rhombohedral Na₂LuO₂ in R3̄m, No. 166 / r²SCAN+rVV10 / mass density 5.02 g/cm³ / energy relative to competing phases 67 meV/atom / crystal binding energy relative to isolated atoms 4.93 eV/atom / N(EF) 0.09 per eV per atom
CaV2O6 in I4/mmm / r2SCAN / mass density 3.38 g/cm³ / energy relative to competing phases 136 meV/atom / crystal binding energy relative to isolated atoms 5.84 eV/atom
NbO2Cl in P21/m / optB86b-vdW / mass density 4.15 g/cm³ / energy relative to competing phases 14 meV/atom
monoclinic Rb₂Sr₂Zn₂Te₇ in C2/m, No. 12 / r²SCAN+rVV10 / mass density 4.95 g/cm³ / energy relative to competing phases 51 meV/atom / crystal binding energy relative to isolated atoms 3.11 eV/atom
monoclinic CaP₂O₆ in C2/c, No. 15 / r2SCAN / mass density 2.54 g/cm³ / crystal binding energy relative to isolated atoms 5.59 eV/atom; vs lab value: CaP2O6 (phase not stated): density = 2.82 g/cm³ (298 K)
K2Tl2V2O7 in P-3m1 / r2SCAN / mass density 5.06 g/cm³ / energy relative to competing phases -17 meV/atom / crystal binding energy relative to isolated atoms 4.89 eV/atom
LuSeF in Cmcm / PBE / mass density 7.12 g/cm³ / energy relative to competing phases 30 meV/atom / crystal binding energy relative to isolated atoms 5.41 eV/atom
hexagonal KSnBi in P6₃mc, No. 186 / r²SCAN+rVV10 / mass density 5.38 g/cm³ / energy relative to competing phases -23 meV/atom / crystal binding energy relative to isolated atoms 2.66 eV/atom
cubic BaThF₆ in Pm3̄, No. 200 / r2SCAN / mass density 7.79 g/cm³ / energy relative to competing phases 216 meV/atom / crystal binding energy relative to isolated atoms 5.82 eV/atom; vs lab value: BaThF6 (phase not stated): density = 6.7 g/cm³
orthorhombic Ce₂RuCN₂ in Immm, No. 71 / r2SCAN / mass density 8.27 g/cm³ / energy relative to competing phases 135 meV/atom / crystal binding energy relative to isolated atoms 6.24 eV/atom / N(EF) 0.49 per eV per atom
hexagonal Mg₃IrAl₅ in P6̄2m, No. 189 / r2SCAN / mass density 4.28 g/cm³ / crystal binding energy relative to isolated atoms 3.61 eV/atom / N(EF) 0.389 per eV per atom
orthorhombic MgNiCu₄H₄ in Cmmm, No. 65 / r2SCAN / mass density 6.83 g/cm³ / crystal binding energy relative to isolated atoms 3.04 eV/atom / N(EF) 0.176 per eV per atom